Simulation summary

Zn4Hg4TeSSe6 (#6) by Stillinger-Weber (force field) => volume 26 Å³/atom
Ti4GaC2As (#187), Nb substitutional on Ti (site 2 of 2), 1 in 16 by GGA-PBEsol => density of states within about 0.4 eV of the Fermi level 0.471 states/eV per atom
Zr2NiCu (001) (#11), 11.9 Å film by HSE (remark: doubtful: it includes the strain energy of another functional's geometry) => surface energy 2.1 J/m2
KLiMgO2 (#12) by HSE => energy of formation -2.0 eV/atom
Sc3Au2CuZn3 (P-62m) by PET-OMat-S (machine-learned potential) (remark: doubtful: it relaxed to a cell whose proportions differ from the given one's by over 8%) => energy of formation -0.6 eV/atom
Sc2Au3Ag (110) (#99), 7.4 Å film by r2SCAN+SOC => density of states within about 0.2 eV of the Fermi level 0.653 states/eV per atom
epsilon-Ag3Sn (100) (#59), 9.6 Å film by r²SCAN => density of states within about 0.2 eV of the Fermi level 0.267 states/eV per atom
clinohedrite (CaH2ZnSiO5) by HSE => theoretical widest gap near the Fermi level 5.549 eV, theoretical gap between filled and empty levels 5.549 eV
Ga4N3P (#121) by r²SCAN => theoretical widest gap near the Fermi level 1.108 eV, theoretical gap between filled and empty levels 1.108 eV
ZrSnSe4, neutral missing Se atom (site 1 of 3) in a sheet, 36-atom cell, from the pure elements by HSE (remark: doubtful: it includes the strain energy of another functional's geometry) => defect formation energy 3.2 eV
BaNb2O6 (#12) by GGA-PBEsol => bulk modulus 88 GPa
monoclinic wolframite-type CuWO4 (#13), Y substitutional on W, 1 in 4 by GGA-PBEsol (remark: not the ground state; doubtful: two programs disagree under PBEsol) => substitution energy 0.5 eV
MgAg2GeSe4 (I-4) by GGA-PBEsol => mean electron mass 0.07 m_e
Rb2NaHoF6 (#225), K substitutional on Rb, 1 in 6 by GGA-PBEsol (remark: doubtful: the cells may be in different spin or electronic states, so their differences needn't come from the stated change) => lattice constant a 8.828 Å, mean distance from the doped site to its 12 nearest neighbours 3.113 Å, change in volume per atom -0.323 %
K2Ag2ZrS4 (#5), neutral Zr-on-Ag antisite (site 1 of 2), 36-atom cell by GGA-PBEsol => theoretical widest gap near the Fermi level 1.259 eV, theoretical gap between filled and empty levels 0.064 eV
Au5Sn (#155), Bi substitutional on Sn, 1 in 4 by r²SCAN => mean distance from the doped site to its 12 nearest neighbours 3.043 Å, change in volume per atom 1.477 %
Ti4IrCu (110) (#123), 8.5 Å film by MGGAC => density of states within about 0.2 eV of the Fermi level 0.811 states/eV per atom
InSiO3 (#162) by r²SCAN => median energy of the optical transitions 9.741 eV
Y6Pd3In23Sn (#10) by LDA => density of states within about 0.4 eV of the Fermi level 0.394 states/eV per atom
Hf3Pt2PdZnIn2, (010)-oriented film, about 13 Å thick ({10-10} on the underlying hexagonal axes), with Al for the outermost In by GGA-PBEsol => density of states within about 0.2 eV of the Fermi level 0.658 states/eV per atom
Sc5AsTe5 (#12), neutral Te-on-Sc antisite (site 1 of 3), 33-atom cell by r²SCAN => density of states within about 0.4 eV of the Fermi level 0.312 states/eV per atom
InGa2Al5N8 (Pmm2), neutral N vacancy (site 3 of 6), 32-atom cell, from the pure elements by TM (remark: doubtful: it includes the strain energy of another functional's geometry) => defect formation energy 4.2 eV
MgInAl (100) (#129), 10.8 Å film by HSE12s => theoretical band gap 0.0 eV
LaSO (110) (#64), 8.0 Å film by GGA-PBEsol => ionization energy 3.6 eV
HfTi2C2N (#107) by SevenNet-l3i5 (machine-learned potential) => lowest optical phonon at the zone centre (negative if imaginary) 157.4 cm⁻¹
Nb2Cu (#140) by GGA-PBEsol => volume 16 Å³/atom
MgCN2 (#166), Cr substitutional on Mg, 1 in 16 by SCAN => net spin moment of the cell 2 μB, largest spin moment on one atom 1.914 μB
Ca2SnSe4 (010) (#55), 17.5 Å film by HSEsol => ionization energy 5.7 eV
ZrSiO4 (I41/amd), Zn substituting for Zr, 1 in 6 by GGA-PBEsol => substitution energy 11.5 eV
Ti2VMo5N4 (#25), neutral missing Ti atom (site 2 of 2), 24-atom cell by TPSS => density of states within about 0.4 eV of the Fermi level 0.599 states/eV per atom
Pb3S2Te (#2) by r²SCAN => lattice constant a 4.353 Å, lattice constant b 7.505 Å, lattice constant c 11.55 Å
Mg4NiO5 (#12) by r²SCAN => theoretical band gap 3.1 eV